Computed values

Cu on Zn's site next to F on O's site in wurtzite ZnO [P63mc] (charge +1, spin 1/2, about Cs symmetry, nucleus: Zn with 4 O at 1.96 to 2.00 Å, 3.1 Å from the atom with the most spin, mean of 2 alike) was studied in PBEsol on HSE06 geometries, where its ⁶⁷Zn electric quadrupole coupling e²qQ/h equals 4.59 MHz and its net spin within the atom's Voronoi cell equals 0.004 electrons.